First-principles data

Task: estimate the scalar-relativistic ωB97M-V result for the N + Co system (two neutral atoms in free space) (lowest-energy state found, separate α and β spatial orbitals) (remark: unlike r2SCAN's).
Answer: N↑ − N↓ at 0.5 Å separation 0.00, N↑ − N↓ at 0.7 Å separation 0.00, N↑ − N↓ at 0.8 Å separation 0.00, N↑ − N↓ at 0.9 Å separation 0.00, N↑ − N↓ at 1 Å separation 0.00 and N↑ − N↓ at 1.1 Å separation 0.00

Q: What does r2SCAN meta-GGA give for wurtzite AlN with Mg on 16.7% of the cation sites and Ti on 16.7% of the cation sites ((0001) film at -2% biaxial strain, one quasi-random Al32Mg8Ti8N48 cell) (remark: the same calculation in r2SCAN+rVV10 missed its lab check)?
A: The high-frequency dielectric constant perpendicular to the c axis is 4.91 and the electronic contribution-only relative permittivity ε∞,33, 3 ∥ c is 5.20.

Task: estimate the r2SCAN meta-GGA result for an O atom (bonded to 2 Ga and 1 Zn; 3.31 Å from the defect) at interstitial H (charge -1; as a hydroxyl; nearest metals Ga at 2.3 Å, Zn at 2.5 Å, Ga at 2.8 Å, Zn at 2.8 Å and Ga at 2.9 Å) in amorphous In-Ga-Zn oxide (In:Ga:Zn = 1:3:2) (remark: such values missed their lab check; a learned potential made the glass; metals trap two of the electrons, and in HSE06 such forms are almost never as stable as charge +1).
Answer: ¹⁷O quadrupole coupling C_Q (eQV_zz/h) 5.89 MHz and asymmetry parameter η of the electric field gradient tensor 0.63

Task: estimate the HSE06 ΔSCF on r2SCAN geometries result for a Zn atom (neighbours O at 2.03, 2.04, 2.08 and 2.20 Å; H at 1.74 Å; nearest metal Zn at 2.87 Å; 1.74 Å from the defect) at an O vacancy holding one H (charge +1; as H on metal; the missing O was bonded to 2 In and 2 Zn; nearest metals In at 2.1 Å, Zn at 2.2 Å, Zn at 2.6 Å, In at 2.6 Å and Zn at 3.3 Å) in amorphous InZnO_x (In/Zn = 2/1) (remark: not checked against measurements; a learned potential made the glass; without the cell's charged background, about 0.2 eV higher per unit of positive charge).
Answer: XPS chemical shift ΔEb of the Zn 2p level relative to its mean in the defect-free film -0.01 eV

Task: estimate the r2SCAN+rVV10 in VASP result for C2H4/H:4H-SiC(0001), with each top-layer Si bonded to a single H (non-dissociative adsorption, θ = 1.02 nm⁻²) (remark: not checked against measurements).
Answer: energy of adsorption, negative when adsorption is favorable -0.14 eV

Q: What does r2SCAN on r2SCAN+rVV10 geometries give for the reaction Si-CH3 + NH3 → Si-NH2 + CH4 of one molecule with one Si-CH3 bond in non-crystalline SiCN hydrogenated to 39 at.% H (cell formula Si36N22C28H54) (single site chosen for a low-energy transition state: bond length 1.86 Å, Si under attack with 2 N and 2 C neighbors, departing C with 3 H and 1 Si neighbors and angles to the bond of 110°, 111° and 112°) (remark: not checked against measurements; the glass is a bond-switching model)?
A: The relative energy ΔE of the reactant complex (free gas + empty glass = 0) is -0.17 eV.

Q: What does DFT-LDA give for Al-doped rutile TiO2 with 2 Al replacing Ti and 1 O vacancy per 24 formula units (lowest arrangement found, stress-free, space group Amm2, the ideal rutile cell's axes a ≤ b) (remark: the same calculation in PBEsol on the r2SCAN+rVV10 structure missed its lab check)?
A: The optical relative permittivity parallel to a is 6.62, the bb component of the electronic dielectric tensor is 6.62 and the electronic (ion-clamped) permittivity along c is 8.02.

Task: estimate the HSE06 hybrid DFT result for the O-site Cl dopant in amorphous InGaZnO (In/Ga/Zn = 5/1/6) (parent site O, CN = 4: Ga 1.87 Å, Zn 2.02 Å, Zn 2.10 Å, Zn 2.14 Å, Fermi level: CBM, references: ½Cl2, ½O2) (remark: a learned potential made the glass; not checked against measurements; one site in one model; may include the glass's own relaxation).
Answer: formation energy at charge +1 1.07 eV and formation energy at charge -1 2.78 eV

Q: What does PBEsol on r2SCAN geometries give for the model's 2 Al atoms bonded to eight Ti and two Hf in the electrode in a stack of amorphous HfO2 between Ti3AlC(001) electrodes (remark: atoms' shifts narrowly missed their lab check; one small model of the interface; the stack's own moments are left out; the frozen core made Al's shifts 12% off in test molecules)?
A: The average initial-state Al 2p chemical shift from the mean binding energy in the electrode interior is 0.00 eV, the minimum initial-state Al 2p core-level shift relative to the mean line inside the electrode is -0.06 eV and the maximum initial-state Al 2p binding energy minus the mean value inside the electrode is 0.06 eV.

Q: What does rev-vdW-DF2 give for an in-layer sulfur interstitial in freestanding single-layer 2H-WS2 biaxially stretched by 2% (remark: the same atoms are lower as another defect; not checked against measurements)?
A: The binding energy of the free neutral atom to the sheet (positive if bound) is -2.26 eV.

Task: estimate the rev-vdW-DF2//r2SCAN+rVV10 result for the reaction HfCp(NMe2)3 → Hf(C5H5)(NMe2)2* + NMe2* (HfCp(NMe2)3 = (cyclopentadienyl)tris(dimethylamido)hafnium) at a full inhibitor layer of ethanol (bound by EtOH → C2H5O* + ½ H2; 5.7 per nm²), less one molecule per cell, on bare Ru(0001) (1.57 nm² cell) (remark: not checked against measurements; an unconfirmed saddle; the inhibitors move aside, over an unknown barrier).
Answer: ETS − E(separated reactants) 1.06 eV, barrier height measured from the adsorbed state 1.65 eV and ΔETS, inhibited minus uninhibited surface, each at its best site 2.84 eV

Q: What does r2SCAN-D4//PBE0-D3(BJ) give for the gas-phase reaction SiMe3(OMe) + H2O → SiMe3(OH) + MeOH (remark: not checked against measurements)?
A: The reaction enthalpy change, ΔH_rxn (298 K) is 3.5 kJ/mol.

Task: estimate the HSE06 hybrid DFT result for the v(O)-N(O) complex in β-Ga2O3 (C2/m) (charge 0, spin 1/2, on the O site with 3 Ga at a mean 1.91 Å and the O site with 4 Ga at a mean 2.01 Å, about Cs symmetry, nucleus: O with 3 Ga at 1.83 to 1.94 Å, 4.3 Å from the atom with the most spin) (remark: this charge is never the stable one).
Answer: smallest-magnitude principal value of the ¹⁷O hyperfine tensor -8.29 MHz, oxygen-17 hyperfine interaction tensor eigenvalue with the middle absolute value -8.32 MHz, principal component of A(¹⁷O) with the largest absolute value -9.73 MHz and core contribution to the ¹⁷O Fermi contact term 0.16 MHz

Task: estimate the r2SCAN+rVV10 + spin-orbit coupling result for an adatom of F on free-standing monolayer InSe (remark: the same atoms are lower as another defect; such values missed their lab check).
Answer: (1+/0) defect level above the top of the valence band 1.10 eV, donor ionization energy (1+/0) 0.95 eV, (+1/0) charge transition level relative to the vacuum level -5.14 eV, acceptor ionization energy (0/1−) 1.09 eV, (0/1−) defect level below the bottom of the conduction band 0.96 eV and (0/-1) charge transition level relative to the vacuum level -5.15 eV

Q: What does B2GP-PLYP-D3(BJ)//ωB97X-D3(BJ) give for the splitting of NI(g) into atomic nitrogen and atomic iodine (remark: not checked against measurements)?
A: The bond dissociation energy at 0 K is 1.52 eV.

Task: estimate the HSE06-D3(BJ)//r2SCAN+rVV10 result for the reaction Si-H* + PH2(tBu) → Si-PH(tBu)* + H2 (PH2(tBu) = (tert-butyl)phosphine) on Si(100)-(2×1), with one H on each dimer atom (1.18 nm² cell) (remark: not checked against measurements).
Answer: energy of the separated products relative to the separated reactants -0.47 eV